| Formula | Symmetry | Case | Theory | Workfunction [eV] |
|---|---|---|---|---|
| SrMgLaIn | - | (110)-oriented film, t ≈ 14 Å, outermost In atoms replaced with Pb | HSE | 3.3 |
| ordered Hf₀.₅Zr₀.₅S₁.₂₅Te₀.₇₅ | Pm, No. 6 | isolated sheet, 1-layer | rVV10 | 5.2 |